Task: estimate the DFT (LDA) result for Sb-substituted AlN in the layered hexagonal phase, kept flat, with Sb at 4.17% cation-site occupancy (relaxed lattice parameters and positions (zero stress), one Al<sub>46</sub>Sb<sub>2</sub>N<sub>48</sub> SQS, no configurational averaging) (remark: not checked against measurements).
Answer: relative energy with respect to the wurtzite phase 231.6 meV per formula unit

Q: What does DFT-r2SCAN give for NaCl-type AlN with 25% Mg and 25% Zr substitution on the cation sublattice (relaxed lattice parameters and positions (zero stress), one Al<sub>24</sub>Mg<sub>12</sub>Zr<sub>12</sub>N<sub>48</sub> SQS, no configurational averaging) (remark: the same calculation in r2SCAN+rVV10 missed its lab check)?
A: The relative energy with respect to the wurtzite phase is 162.7 meV per formula unit.

Q: What does DFT (LDA) give for zinc and tungsten co-doped zinc blende GaN, 6.25 at.% Zn and 2.08 at.% W on the cation sublattice (relaxed lattice parameters and positions (zero stress), one Ga<sub>44</sub>Zn<sub>3</sub>WN<sub>48</sub> SQS, no configurational averaging) (remark: not checked against measurements)?
A: The relative energy with respect to the wurtzite phase is -0.2 meV per formula unit.

Task: estimate the DFT-PBEsol result for beryllium and tin co-doped zinc blende AlN, 12.5 at.% Be and 12.5 at.% Sn on the cation sublattice (relaxed lattice parameters and positions (zero stress), one Al<sub>36</sub>Be<sub>6</sub>Sn<sub>6</sub>N<sub>48</sub> SQS, no configurational averaging) (remark: not checked against measurements).
Answer: relative energy with respect to the wurtzite phase 3.3 meV per formula unit

Task: estimate the DFT (LDA) result for zinc and silicon co-doped zinc blende Al<sub>0.67</sub>Sc<sub>0.33</sub>N, 4.17 at.% Zn and 4.17 at.% Si on the cation sublattice (relaxed lattice parameters and positions (zero stress), one Al<sub>28</sub>Sc<sub>16</sub>Si<sub>2</sub>Zn<sub>2</sub>N<sub>48</sub> SQS, no configurational averaging) (remark: not checked against measurements).
Answer: relative energy with respect to the wurtzite phase 90.0 meV per formula unit